First-principles data

- hexagonal La2O3 (P-3m1), oxygen–yttrium defect pair (O(i)–Y(La)), charge -2, on the O site with 4 La at 2.37 to 2.45 Å, atom: O with 4 La at 2.26 to 3.06 Å and 4 O at 2.69 to 2.85 Å, part of the defect: HSE06 ΔSCF on r2SCAN geometries (remark: such values missed their lab check) core-level O 1s binding-energy shift (relative to the mean over O's sites in the perfect crystal) -0.73 eV
- CdTe, lithium interstitial (Li(i)): DD-RSH-CAM + a hydrogenic model with r2SCAN's band mass (remark: a lower state may be missing; spin-orbit coupling matters here, and is left out; this method missed its lab check) transition level above valence band (+1/0) 1.95 eV, transition level below conduction band (+1/0) 0.01 eV [measured: CdTe (F-43m): defect level below the conduction band 13.9 meV (for Li, donor, interstitial)]
- bilayer of MoSiGeN4 (N-Si-N-Mo-N-Ge-N from the bottom) in AbBcBbA BcCaCcB stacking, stacking written from the bottom layer up, anion sites capitalized: r2SCAN+rVV10 (remark: not checked against measurements) computed band gap 1.1 eV
- [1-210] symmetric tilt grain boundary with (30-31) boundary plane in hcp Ti: DFT (r2SCAN) (remark: not checked against measurements; r2SCAN puts another bulk phase lower; may depend on the cell's size) work of separation to the crystal's plain, relaxed faces 3.62 J/m²
- amorphous InGaZnO4 with 6.9 OH per nm², band of the bend of OH bonded to Ga and In (mixed with the bend of OH bonded to two Zn; the 3rd highest in wavenumber of 4 such; one mode per cell) at the reacting site after the step O-H* + O-WF5* → (O)2WF4* + HF (earlier: WF6 binds at O-H and loses F as HF), 1.2 nm² cell: rev-vdW-DF2 (remark: such values missed their lab check in r2SCAN+rVV10; one small patch, and a learned potential made the glass; the product may have lower forms) harmonic wavenumber 897 cm-1
- the gas-phase dissociation Fe(CO)3(py)⁺ → Fe(CO)3 + pyridine⁺, py: pyridine: ωB97M-V//ωB97X-D3(BJ) (remark: not checked against measurements; a ground state's spin is unsure) dissociation energy at 0 K 4.61 eV
- gallium zinc oxide (amorphous, 1 Ga per 1 Zn), O atom (bonded to 2 Ga and 1 Zn; 3.00 Å from the defect) at an O vacancy (charge 0; the missing O was bonded to 2 Ga and 1 Zn; nearest metals Ga at 1.5 Å, Ga at 1.7 Å, Ga at 3.5 Å, Ga at 3.6 Å and Zn at 3.6 Å): HSE06 on r2SCAN geometries (remark: such values missed their lab check; a learned potential made the glass; includes a lasting rearrangement of the glass) quadrupole coupling C_Q of ¹⁷O 4.95 MHz
- a-InGaZnO (In:Ga:Zn = 2:3:1), O atom (neighbours Ga at 1.87 Å (which has 4 O), In at 2.09 Å (4 O), In at 2.14 Å (5 O); 2.57 Å from the defect) at an O vacancy with one H 3.3 Å away (charge 0; as H on metal; the missing O was bonded to 2 In, 1 Ga and 1 Zn; the metals nearest to the vacant site are In at 1.9 Å, In at 2.0 Å, In at 2.6 Å, In at 2.8 Å and Ga at 3.4 Å): DFT (r2SCAN) (remark: not checked against measurements; a learned potential made the glass; this form is never the stable one in HSE06) isotropic ¹⁷O hyperfine coupling -63.1 MHz, principal ¹⁷O hyperfine value (smallest in size) -48.9 MHz, principal ¹⁷O hyperfine value (middle in size) -49.1 MHz, principal ¹⁷O hyperfine value (largest in size) -91.4 MHz
- substitutional Pd on one Si site 2.5 Å below the Si-terminated (112) surface of tetragonal WSi2: RPBE on rescaled rev-vdW-DF2 geometries (remark: the same calculation in rev-vdW-DF2 missed its lab check on pure metals) substitution energy (Pd taken from solid Pd, Si returned to solid Si) 1.59 eV, segregation energy (from the like site 4.4 Å deep, negative if this site is favored) -0.38 eV
- SrTiO3-based perovskite alloy with 6 Ca on the Sr sublattice and 6 Zr on the Ti sublattice per 8 formula units, single SQS, zero stress, space group P1: DD-PBE0 on r2SCAN+rVV10 geometries (remark: not checked against measurements) computed band gap 5.2 eV
- Pt(111)/w-Al0.67Sc0.33N(0001)/Pt(111) capacitor in short circuit, 8 cation planes thick, ordered alloy with zigzag chains of the rarer cation, fcc Pt strained to fit the film, abrupt single-domain model, polarized from bottom to top, with one N moved from the film's outermost layer into the electrode at the bottom interface, one per 55 Å², neutral cell: r2SCAN+rVV10 (remark: not checked against measurements; an electrode reconstructed) distance from the emptied site to the nearest Sc (after relaxation) 2.19 Å, distance from the emptied site to the nearest Pt (after relaxation) 1.29 Å, distance from the emptied site to the nearest N (after relaxation) 2.93 Å, distance from the emptied site to the nearest Al (after relaxation) 1.85 Å, distance from the moved N to the nearest Pt (after relaxation) 1.94 Å
- gas-phase dissociation MnCp(CO)(SMe2) → MnCp(CO) + Me2S: r2SCAN-D4//ωB97X-D3(BJ) (remark: not checked against measurements) bond dissociation energy at 0 K 1.06 eV
- reaction Si2Cl6* → 2 SiCl3* on Ni/Si-terminated NiSi(111) precovered with 1.9 dmap per nm², 1.54 nm² cell, dmap: 1-dimethylamino-2-propoxide: optB88-vdW//rev-vdW-DF2 (remark: the same calculation in rev-vdW-DF2 missed its lab check on clean surfaces' barriers; the layer has a lower arrangement that the search missed; only an estimate, as no saddle converged; the clean surface's cell may differ in width; the clean surface's value is doubtful) energy of the transition state less that on the clean surface, both relative to the gas 0.35 eV
- loss of the hfac ligand from gas-phase BCl2(hfac) to give BCl2, hfac: hexafluoroacetylacetonato: B2GP-PLYP-D3(BJ)//ωB97X-D3(BJ) (remark: not checked against measurements) bond dissociation energy at 0 K 5.58 eV
- AlN, vacancy–zinc defect pair (VN–ZnAl), charge -1, spin 1/2, about Cs symmetry, nucleus: Zn with 3 N at 2.03 to 2.09 Å, part of the defect, 2.86 Å from the atom with the most spin: hybrid DFT (HSE06) (remark: the isotropic part lacks core polarization) principal ⁶⁷Zn hyperfine value (smallest in size) 57.8 MHz, principal ⁶⁷Zn hyperfine value (middle in size) 58.2 MHz, principal ⁶⁷Zn hyperfine value (largest in size) 71.7 MHz
- pair of parallel-oriented WSi2N4 septuple layers stacked AbBcBbA BcCaCcB from bottom to top, out-of-plane pressure of 8 GPa, stacking labeled bottom to top, anions in uppercase: HSE06-D3(BJ) on r2SCAN+rVV10 geometries (remark: not checked against measurements) electrostatic potential step (vacuum above minus below) 337.4 mV
- monoclinic ZrO2 (P2_1/c), zirconium interstitial (Zr(i)), net magnetization 1 μB (q = +1), 0 μB (q = 0): DD-r2SCAN (remark: the host also self-traps holes; such values missed their lab check) emission width at 0 K (hole capture at charge 0) 0.44 eV
- CH3OH* dissociation to CH2OH* + H* on CH2CHCH2/Rh(211) with 2.8 CH2CHCH2 species/nm², surface cell area 1.07 nm²: harmonic transition-state theory on rev-vdW-DF2 (remark: this method missed its lab check on clean surfaces' barriers) log10 of the forward rate constant in s⁻¹ (200 °C) 6.2, log10 of the forward rate constant in s⁻¹ (300 °C) 7.3, log10 of the forward rate constant in s⁻¹ (400 °C) 8.1, log10 of the backward rate constant in s⁻¹ (300 °C, per site at unit coverages) 6.7
- elementary step Hf(NH3)F2* → HfF2* + NH3* on HfN(100) with mixed Hf/N termination: rev-vdW-DF2 Hf-N distance in the transition state (breaking bond) 3.09 Å, magnitude of the transition state's imaginary frequency (rigid slab) 152 cm-1, net Bader charge on the adsorbate in the transition state -0.29 e, zero-point correction to the forward barrier -0.04 eV
- bare monoclinic HfO2(001), surface Hf atom (bonded to 5 O, and to Cl of the adsorbate; 0.8 Å below the adsorbate-free surface's top heavy atom; one of 2 alike) beside reacted SiCl4 (split into Cl3Si (on Hf and O) and Cl (on Hf)), coverage 0.95 per nm²: HSE06 ΔSCF on r2SCAN+rVV10 geometries (remark: its lab check passed, but had no case like this; the surface is metastable, as it has a lower form; includes a rearrangement of the slab; other products may be lower; less sure for a transition metal in a compound) core-level Hf 4f7/2 binding-energy shift (relative to the substrate's own line) -0.18 eV
- amorphous ternary Ga-Sn-O oxide, Ga:Sn = 1:1 by atom count: DFT (r2SCAN) (remark: a learned potential made the glass; not checked against measurements) mean Bader charge of Ga 1.98 e, mean Bader charge of Sn 2.56 e, mean Bader charge of O -1.30 e
- a-InGaZnO (In:Ga:Zn = 10:1:1), O atom (bonded to 3 In; 3.18 Å from the defect) at an O vacancy with one H 3.6 Å away (charge -1; as H on metal; the missing O was bonded to 3 In and 1 Zn; the metals nearest to the vacant site are In at 1.7 Å, In at 2.0 Å, In at 2.3 Å, In at 3.5 Å and In at 3.9 Å): DFT (r2SCAN) (remark: not checked against measurements; a learned potential made the glass; it may ionize in a larger cell; metals trap two of the electrons, and in HSE06 such forms are almost never as stable as charge +1; without the cell's charged background, about 0.2 eV higher per unit of positive charge; with the core hole its sign may differ) initial-state O 1s binding-energy shift (relative to its element's mean in the defect-free film) -0.81 eV, initial-state O 1s binding-energy shift (relative to the same atom without the defect) 0.00 eV
- indium gallium oxide (amorphous, 1 In per 5 Ga), O atom (bonded to 3 Ga; 3.53 Å from the defect) at interstitial H (charge -1; as a hydroxyl; nearest metals Ga at 2.2 Å, Ga at 2.3 Å, Ga at 2.3 Å, Ga at 2.6 Å and Ga at 2.7 Å): HSE06 on r2SCAN geometries (remark: such values missed their lab check; a learned potential made the glass; metals trap two of the electrons, and in HSE06 such forms are almost never as stable as charge +1; includes a lasting rearrangement of the glass) quadrupole coupling C_Q of ¹⁷O 5.01 MHz
- Ti atom inserted into amorphous Ni50Ta50, largest interstitial voids as initial sites, relaxed, arithmetic mean over sites: DFT (r2SCAN) (remark: a learned potential made the glass) Bader charge of Ti (at the easiest hop's saddle) 1.01 e, Bader volume of Ti (at the easiest hop's saddle) 10.3 Å³, magnetic moment of Ti (at the easiest hop's saddle) 0 μB, distance from Ti to its nearest atom (at the easiest hop's saddle) 2.37 Å